Computed values

[r²SCAN+rVV10 with HSE06 band edges] AgTe2Y in P-421m, #113, Y vacancy: number of unpaired electrons per defect of charge -2 = 1, number of unpaired electrons per defect of charge -3 = 0.00
[r²SCAN with HSE06 band edges] Ca3(BO3)2 in R-3c, N on O's site: zero-phonon line (ZPL) for electron capture at q = 0 = 3.95 eV, relaxation energy for electron capture in charge state 0 = 1.16 eV, avg. phonon energy (e⁻ capture at q = 0) = 84 meV, Huang–Rhys factor (lower bound) for electron capture in the 0 charge state = 13.8, configuration-coordinate crossing-point barrier for electron capture by the 0 charge state = 1.68 eV, vertical emission energy for radiative electron capture by the 0 state = 2.79 eV
[r²SCAN] GaLa6Mg5 (010) in Cmmm, #65, top layer Mg, then Mg and 2 La: E_surf = 0.79 J/m²
[HSE] rutile SnO2 in P42/mnm, In on Sn's site (remark: shallow levels aren't counted): highest stable charge state q_max = 1 e, most negative stable charge state = -1 e
[r²SCAN with HSE06 band edges] C4CaMg3O12 in R32, #155, interstitial H atom, Δμ at the growth limit of lowest defect ΔHf: formation energy (charge +1, Fermi level at VBM) = -1.51 eV, formation energy (charge -1, Fermi level at VBM) = 5.85 eV
[r²SCAN with HSE06 band edges] B6P in R-3m, #166, C-on-P substitution, Δμ at the growth limit of lowest defect ΔHf: formation energy ΔEf with the Fermi level at the center of the bandgap = 0.54 eV
[r²SCAN+rVV10] F3GaH3N (100) in Aem2, #39, top layer half a plane of F, then H2F, from the bulk band edges: conduction band minimum below the vacuum level = 3.30 eV
[r²SCAN] tetragonal F6KRb2Sc (001), top layer KScF4, then F, from the bulk band edges: valence band maximum below the vacuum level = 7.49 eV
[r²SCAN with HSE06 band edges] CuNb3O8 in P21/c, #14, Dy-on-Cu substitution (remark: further charges may be stable): FWHM at room temperature of the luminescence from hole capture by a centre of charge +1 = 0.39 eV
[r²SCAN] Ca2InPd3 (01-12) in R-3m, #166, top layer PdIn, then Ca and, on the other side, top layer Ca, then 2 Pd: mean E_surf = 1.04 J/m², average tensile surface stress (τ11 + τ22)/2 = 1.2 N/m
[r²SCAN with HSE06 band edges] Ba2Si in Pnma, #62, C-on-Si substitution (remark: further charges may be stable): (2+/+) CTL above the VBM = 0.13 eV, (2+/+) CTL below the CBM = 0.18 eV
[r²SCAN] 2H-Se2W, complex of a W vacancy and a Re-on-W substitution (remark: the donor level of Re_W is probably too deep): pairing energy (positive means attraction) for (Re_W–V_W)^0 formed from Re_W^+ + V_W^- = 0.55 eV, pairing energy (positive means attraction) for (Re_W–V_W)^- formed from Re_W^+ + V_W^2- = 0.96 eV, pairing energy (positive means attraction) for (Re_W–V_W)^2- formed from Re_W^0 + V_W^2- = 1.09 eV
[r²SCAN] c-BN, complex of a Be-on-B substitution and a Be-on-B substitution: pairing energy (positive means attraction) for (Be_B–Be_B)^2- formed from Be_B^- + Be_B^- = -0.78 eV
[r²SCAN with HSE06 band edges] Ca2FN in Fd-3m, #227, interstitial H atom: (+/-) CTL above the VBM = 1.35 eV, (+/-) CTL below the CBM = 1.65 eV
[DD-RSH-CAM] BaMgO2 in Cmcm, #63, interstitial H atom: (+/-) CTL above the VBM = 4.72 eV, (+/-) CTL below the CBM = 1.52 eV
[HSE] Al2AsCuSe2 (116) in I-4m2, #119, top layer Al2AsCuSe2, then Al2AsCuSe2, from the bulk band edges: conduction band minimum below the vacuum level = 3.81 eV